(011) NiPtSi$_2$ surface (P2$_1$/m)
functional: RPBE
hydrogen adsorption energy calculated with the RPBE functional: -0.63 eV
CO adsorption energy (RPBE): -0.50 eV
E$_{ads}$(H) − E$_{ads}$(CO) (RPBE): -0.13 eV